{"compound": "bare TiN(100)", "system": "reaction [C2H5S]* + Ru(tmm)(CO)3 → [C2H5S]Ru(tmm)(CO)2* + CO (Ru(tmm)(CO)3 = tricarbonyl(trimethylenemethane)ruthenium) at a full inhibitor layer of diethyl sulfide (bound by Et2S → C2H5S* + C2H5*; 2.2 per nm²), less one molecule per cell,, 1.78 nm² cell, gas at 10 Pa", "method": "transition-state theory on optB88-vdW//r2SCAN+rVV10", "remark": "not checked against measurements; a spectator ligand has slipped on or left its metal; an unconfirmed saddle; the top may be a constrained point on the way into the layer; with estimated vibrations", "log10 of the rate constant of the reaction from the adsorbed state in s⁻¹ (250 °C)": -2.3}
{"compound": "amorphous HfO2 with 6.7×10¹⁴ OH/cm²", "system": "reaction O-H* + HfCl4 → O-HfCl3* + HCl at a full inhibitor layer of isopropanol (bound by iPrOH + OH* → C3H7O* + H2O; 5.0 per nm²), 1.19 nm² cell, gas at 10 Pa", "method": "transition-state theory on HSE06-D3(BJ)//r2SCAN+rVV10", "remark": "not checked against measurements; from a constrained structure, not a true saddle; one patch of a glass that a learned potential made; with estimated vibrations", "log10 of the rate constant of the reaction from the adsorbed state in s⁻¹ (250 °C)": -10.6}
{"compound": "clean W(110) surface", "system": "reaction [C4H9S]* + SiH2I2 → I* + [C4H9S]SiH2I* at a full inhibitor layer of butanethiol (bound by BuSH → C4H9S* + ½ H2; 6.1 per nm²), less one molecule per cell,, 1.48 nm² cell, gas at 10 Pa", "method": "transition-state theory on r2SCAN+rVV10", "remark": "not checked against measurements; from a constrained structure, not a true saddle; the reference layer relaxed to a lower form; the top may be a constrained point on the way into the layer; with estimated vibrations", "Arrhenius activation energy of the reaction from the adsorbed state (400 °C) [eV]": 0.03, "log10 of the prefactor of the reaction from the adsorbed state in s⁻¹ (400 °C)": 13.2, "log10 of the rate constant of the reaction from the adsorbed state in s⁻¹ (400 °C)": 12.9, "log10 of the reaction probability per collision (400 °C)": -1.9}
{"compound": "amorphous SiO2 after drying, with exposed, strained Si and a free OH coverage of 1.4 per nm²", "system": "reaction O-H* + RuCp2 → O-Ru(C5H5)* + CpH (RuCp2 = bis(cyclopentadienyl)ruthenium), 1.45 nm² cell", "method": "rev-vdW-DF2//r2SCAN+rVV10", "remark": "r2SCAN+rVV10 missed its lab check on barriers; one patch of a glass that a learned potential made; the slab has a lower form", "activation barrier (from the adsorbed state) [eV]": 1.87, "transition-state energy (relative to the separated reactants) [eV]": 1.14}
{"compound": "clean Ru(0001) surface", "system": "reaction Ru(EtCp)2 → C14H17Ru* + H* (by C-H scission; Ru(EtCp)2 = bis(ethylcyclopentadienyl)ruthenium) at a full inhibitor layer of CF3C2H4SH (bound by CF3C2H4SH → C3H4SF3* + ½ H2; 5.7 per nm²), less one molecule per cell,, 1.57 nm² cell, gas at 10 Pa", "method": "transition-state theory on r2SCAN+rVV10", "remark": "not checked against measurements; the reference layer relaxed to a lower form; with estimated vibrations", "Arrhenius activation energy of the reaction from the adsorbed state (250 °C) [eV]": 1.35, "log10 of the prefactor of the reaction from the adsorbed state in s⁻¹ (250 °C)": 12.8, "log10 of the rate constant of the reaction from the adsorbed state in s⁻¹ (250 °C)": -0.2, "log10 of the reverse rate constant in s⁻¹ (250 °C)": 9.5, "log10 of the reaction probability per collision (250 °C)": -11.9}
{"compound": "bare Cu(110)", "system": "reaction HfCl4 → HfCl3* + Cl* at a full inhibitor layer of butanethiol (bound by BuSH → C4H9S* + ½ H2; 5.6 per nm²), less one molecule per cell,, 1.08 nm² cell", "method": "optB88-vdW//r2SCAN+rVV10", "remark": "not checked against measurements; the inhibitors move aside, over an unknown barrier; the top may be a constrained point on the way into the layer", "transition-state energy (relative to the separated reactants) [eV]": 0.80, "shift of the transition-state energy by the inhibitor (inhibited less uninhibited surface, each at its best site) [eV]": 2.01}